Computed values

| compound | system | method | remark | Si 2p core-level shift relative to the mean binding energy inside defect-free 4H-SiC [eV] | initial-state contribution to the Si 2p core-level shift relative to the mean line position inside defect-free 4H-SiC [eV] | final-state shift ΔE$_{final}$(Si 2p) vs. the mean line inside defect-free 4H-SiC [eV] |
|---|---|---|---|---|---|---|
| 4H-SiC/SiO$_2$ heterostructure formed on the polar faces (model no. 3) | Si atom (bonded to 4 C at 1.87 to 1.90 Å; 5.8 Å from the defect's centre; 6.4 Å into the 4H-SiC from the interface at the C face (000-1) of 4H-SiC) at interstitial H (charge +1; 4.5 Å into the 4H-SiC from the interface at the Si face (0001) of 4H-SiC) in a stack | PBEsol ΔSCF on HSE06 geometries | atoms' shifts narrowly missed their lab check; one small model of the interface; the frozen core made Si's shifts 12% too large in test molecules | 0.24 | 0.24 | 0.00 |